First-principles data

| Crystal | Symmetry | Case | Theory | Density of states within about 0.2 eV of the Fermi level [states/eV per atom] |
|---|---|---|---|---|
| (11-20) HfNbCSn surface | P-3m1, #164 | slab thickness = 8.2 Å | SG4 | 0.564 |
| Y2Ga2Se | R-3m, #166 | - | DFT (LDA) | 0.239 |
| SrMg2Ag2Sn2 | R-3m, #166 | - | r2SCAN+D3(BJ) | 0.220 |
| SnAsTe3 | R3m, #160 | - | DFT (LDA) | 0.469 |